Li2MgGeS4 (I-4), gap: own, wavelength: 589, thickness: 500
functional: r²SCAN with independent particles and r²SCAN's gap, at 589 nm
real part of the refractive index at 589 nm (provided the direct gap exceeds the photon energy): 2.23
birefringence at 589 nm (if below the direct band gap): 0.026

HgHfF6 (R-3), gap: own, wavelength: 589, thickness: 500
functional: r²SCAN with independent particles and r²SCAN's gap, at 589 nm
real part of the refractive index at 589 nm (provided the direct gap exceeds the photon energy): 1.60
birefringence at 589 nm (if below the direct band gap): 0.024

Na3AuTe2 (R-3c), gap: own, wavelength: 589, thickness: 500
functional: r²SCAN+rVV10 with independent particles and r²SCAN+rVV10's gap, at 589 nm
real part of the refractive index at 589 nm (provided the direct gap exceeds the photon energy): 2.71
birefringence at 589 nm (if below the direct band gap): 0.924

germanium disulphide (Pbam), gap: HSE06, wavelength: 589, thickness: 500
functional: r²SCAN with independent particles and HSE06's gap, at 589 nm
real part of the refractive index at 589 nm (provided the direct gap exceeds the photon energy): 2.41
birefringence at 589 nm (if below the direct band gap): 0.104

NaB2AsO6 (R-3), gap: HSE06, wavelength: 589, thickness: 500
functional: r²SCAN with independent particles and HSE06's gap, at 589 nm
real part of the refractive index at 589 nm (provided the direct gap exceeds the photon energy): 1.73
birefringence at 589 nm (if below the direct band gap): 0.114

alpha-gallium(III) fluoride, gap: HSE06, wavelength: 589, thickness: 500
functional: r²SCAN with independent particles and HSE06's gap, at 589 nm
real part of the refractive index at 589 nm (provided the direct gap exceeds the photon energy): 1.46
birefringence at 589 nm (if below the direct band gap): 0.001

B3AsSe3S3 (Pa-3), gap: HSE06, wavelength: 589, thickness: 500
functional: r²SCAN with independent particles and HSE06's gap, at 589 nm
real part of the refractive index at 589 nm (provided the direct gap exceeds the photon energy): 2.27
birefringence at 589 nm (if below the direct band gap): 0.000

K2ZrS3 (Cmc21), gap: HSE06, wavelength: 589, thickness: 500
functional: r²SCAN+rVV10 with independent particles and HSE06's gap, at 589 nm
real part of the refractive index at 589 nm (provided the direct gap exceeds the photon energy): 2.23
birefringence at 589 nm (if below the direct band gap): 0.230

Sn2OF2 (C2/m), gap: G0W0, wavelength: 589, thickness: 500
functional: r²SCAN with independent particles and G0W0's gap, at 589 nm
real part of the refractive index at 589 nm (provided the direct gap exceeds the photon energy): 2.00
birefringence at 589 nm (if below the direct band gap): 0.156

caesium diuranate (C2/m), gap: HSE06, wavelength: 589, thickness: 500
functional: PBEsol with independent particles and HSE06's gap, at 589 nm
real part of the refractive index at 589 nm (provided the direct gap exceeds the photon energy): 2.00
birefringence at 589 nm (if below the direct band gap): 0.114

dicalcium stannate (Pbam), gap: HSE06, wavelength: 589, thickness: 500
functional: r²SCAN with independent particles and HSE06's gap, at 589 nm
real part of the refractive index at 589 nm (provided the direct gap exceeds the photon energy): 1.90
birefringence at 589 nm (if below the direct band gap): 0.035

CsRbS (Pnma), gap: HSE06, wavelength: 589, thickness: 500
functional: r²SCAN+rVV10 with independent particles and HSE06's gap, at 589 nm
real part of the refractive index at 589 nm (provided the direct gap exceeds the photon energy): 1.99
birefringence at 589 nm (if below the direct band gap): 0.028

Ba2MgMoN4 (P3121), gap: HSE06, wavelength: 589, thickness: 500
functional: PBEsol with independent particles and HSE06's gap, at 589 nm
real part of the refractive index at 589 nm (provided the direct gap exceeds the photon energy): 2.54
birefringence at 589 nm (if below the direct band gap): 0.049

AlSnSbO6 (P312), gap: HSE06, wavelength: 589, thickness: 500
functional: r²SCAN with independent particles and HSE06's gap, at 589 nm
real part of the refractive index at 589 nm (provided the direct gap exceeds the photon energy): 1.94
birefringence at 589 nm (if below the direct band gap): 0.052

CaTeF6 (P1), gap: HSE06, wavelength: 589, thickness: 500
functional: r²SCAN+rVV10 with independent particles and HSE06's gap, at 589 nm
real part of the refractive index at 589 nm (provided the direct gap exceeds the photon energy): 1.61
birefringence at 589 nm (if below the direct band gap): 0.095

LuAgMgS3 (R3m), gap: HSE06, wavelength: 589, thickness: 500
functional: PBEsol with independent particles and HSE06's gap, at 589 nm
real part of the refractive index at 589 nm (provided the direct gap exceeds the photon energy): 2.74
birefringence at 589 nm (if below the direct band gap): 0.109

silver tungsten oxide (P1), gap: HSE06, wavelength: 589, thickness: 500
functional: r²SCAN with independent particles and HSE06's gap, at 589 nm
real part of the refractive index at 589 nm (provided the direct gap exceeds the photon energy): 2.25
birefringence at 589 nm (if below the direct band gap): 0.055

Zn2B2O5 (Cm), gap: HSE06, wavelength: 589, thickness: 500
functional: r²SCAN+rVV10 with independent particles and HSE06's gap, at 589 nm
real part of the refractive index at 589 nm (provided the direct gap exceeds the photon energy): 1.69
birefringence at 589 nm (if below the direct band gap): 0.081

SbAs3S6 (Pc), gap: HSE06, wavelength: 589, thickness: 500
functional: r²SCAN+rVV10 with independent particles and HSE06's gap, at 589 nm
real part of the refractive index at 589 nm (provided the direct gap exceeds the photon energy): 2.84
birefringence at 589 nm (if below the direct band gap): 0.305

Hg8Sb3O4F15 (P-1), gap: G0W0, wavelength: 589, thickness: 500
functional: r²SCAN with independent particles and G0W0's gap, at 589 nm
real part of the refractive index at 589 nm (provided the direct gap exceeds the photon energy): 1.86
birefringence at 589 nm (if below the direct band gap): 0.278

CsNb2HO5 (Pna21), gap: HSE06, wavelength: 589, thickness: 500
functional: r²SCAN with independent particles and HSE06's gap, at 589 nm
real part of the refractive index at 589 nm (provided the direct gap exceeds the photon energy): 2.19
birefringence at 589 nm (if below the direct band gap): 0.052

caesium tetrachlorogallate (I41/a), gap: HSE06, wavelength: 589, thickness: 500
functional: r²SCAN+rVV10 with independent particles and HSE06's gap, at 589 nm
real part of the refractive index at 589 nm (provided the direct gap exceeds the photon energy): 1.64
birefringence at 589 nm (if below the direct band gap): 0.004

Sr3WN4 (P-421c), gap: own, wavelength: 589, thickness: 500
functional: r²SCAN with independent particles and r²SCAN's gap, at 589 nm
real part of the refractive index at 589 nm (provided the direct gap exceeds the photon energy): 2.59
birefringence at 589 nm (if below the direct band gap): 0.072

Rb3BN2 (R-3c), gap: HSE06, wavelength: 589, thickness: 500
functional: r²SCAN with independent particles and HSE06's gap, at 589 nm
real part of the refractive index at 589 nm (provided the direct gap exceeds the photon energy): 1.90
birefringence at 589 nm (if below the direct band gap): 0.136

Ba(N3)Cl (P21/m), gap: HSE06, wavelength: 589, thickness: 500
functional: r²SCAN with independent particles and HSE06's gap, at 589 nm
real part of the refractive index at 589 nm (provided the direct gap exceeds the photon energy): 1.89
birefringence at 589 nm (if below the direct band gap): 0.591

T2-MgAl2C2 (P-3m1), gap: HSE06, wavelength: 589, thickness: 500
functional: r²SCAN with independent particles and HSE06's gap, at 589 nm
real part of the refractive index at 589 nm (provided the direct gap exceeds the photon energy): 2.76
birefringence at 589 nm (if below the direct band gap): 0.251

SrBr2O4 (Fddd), gap: HSE06, wavelength: 589, thickness: 500
functional: r²SCAN with independent particles and HSE06's gap, at 589 nm
real part of the refractive index at 589 nm (provided the direct gap exceeds the photon energy): 1.97
birefringence at 589 nm (if below the direct band gap): 0.495

NaSr4B3N6 (Im-3m), gap: HSE06, wavelength: 589, thickness: 500
functional: r²SCAN with independent particles and HSE06's gap, at 589 nm
real part of the refractive index at 589 nm (provided the direct gap exceeds the photon energy): 2.01
birefringence at 589 nm (if below the direct band gap): 0.000

Pb3(CN2)S2 (C2/m), gap: HSE06, wavelength: 589, thickness: 500
functional: r²SCAN+rVV10 with independent particles and HSE06's gap, at 589 nm
real part of the refractive index at 589 nm (provided the direct gap exceeds the photon energy): 3.32
birefringence at 589 nm (if below the direct band gap): 0.555

SiClF2 (P-1), gap: HSE06, wavelength: 589, thickness: 500
functional: r²SCAN with independent particles and HSE06's gap, at 589 nm
real part of the refractive index at 589 nm (provided the direct gap exceeds the photon energy): 1.66
birefringence at 589 nm (if below the direct band gap): 0.215

ZrSnS4 (P-3m1), gap: HSE06, wavelength: 589, thickness: 500
functional: r²SCAN+rVV10 with independent particles and HSE06's gap, at 589 nm
real part of the refractive index at 589 nm (provided the direct gap exceeds the photon energy): 3.11
birefringence at 589 nm (if below the direct band gap): 0.354

InSn2SbO8 (C2/m), gap: HSE06, wavelength: 589, thickness: 500
functional: r²SCAN with independent particles and HSE06's gap, at 589 nm
real part of the refractive index at 589 nm (provided the direct gap exceeds the photon energy): 1.99
birefringence at 589 nm (if below the direct band gap): 0.071